First-principles data

Compound; Space group; System; experiment; Theory; Remark; Surface energy [J/m^2]
MgZn2-type Os₂Gd(101̄0) surface; -; 9.1-Å-thick slab; -; r2SCAN meta-GGA; doubtful; 2.11
stishovite (SiO₂); P4₂/mnm; (100)-oriented surface, 10.5-Å-thick slab; SiO2 (phase not stated): mean surface energy 0.3 J/m²; DFT-LDA; doubtful: it includes the strain energy of another functional's geometry; 1.67
Al₂In₃NP₄(010) surface; Cm; 5.9-Å-thick slab; -; HSE12+SOC; doubtful: it includes the strain energy of another functional's geometry; 0.88
TiSiGe(010) surface; Fdd2; 4.3-Å-thick slab; -; r2SCAN meta-GGA; -; 1.60
ordered Hg₀.₅Zn₀.₅S(010) surface; Pna2₁; 11.9-Å-thick slab; -; HISS; doubtful: it includes the strain energy of another functional's geometry; 0.33
Mg2Pb2SnS5; R3m; (11-20) surface, 5.9 Å film; -; HSE06 hybrid DFT; -; 0.49
Mg₂ZrIr₃ intermetallic; Cmmm; (010)-oriented surface, 13.4-Å-thick slab; -; r²SCAN+SOC; -; 2.27
TiCs₂ClBr₅(100) surface; I4mm; 11.2-Å-thick slab; -; PET-OMat-S+D3(BJ) (machine-learned potential); -; 0.18
Ba₂SrMg intermetallic; P4mm; (110)-oriented surface, 9.0-Å-thick slab; -; BEEF-vdW; doubtful: it includes the strain energy of another functional's geometry; 0.37
BaLaNO; Pca21; (100) surface, 3.7 Å film; -; DFT (PBEsol); -; 0.60
K2SnBr4; C2/m; (100) surface, 18.6 Å film; -; r2SCAN meta-GGA; -; 0.15
WMoCr intermetallic; P4/nmm; (100)-oriented surface, 6.1-Å-thick slab; -; DFT-LDA; doubtful: it includes the strain energy of another functional's geometry; 3.73